Calculated properties

When an O vacancy defect (Vac_O) in C-type yttrium oxide (charge -1, spin 1/2, about C1 symmetry, nucleus: Y with 5 O at 2.23 to 2.33 Å, 3.55 Å from the atom with the most spin) is calculated with PBEsol on HSE06 geometries (remark: hardly checked against measurements for such a metal; the orbital term is left out, and may be large; the isotropic part lacks core polarization), the ⁸⁹Y Fermi contact coupling a_iso is 7.42 MHz and the Y-89 axial HFCC b (A∥ = a_iso + 2b) is 0.90 MHz.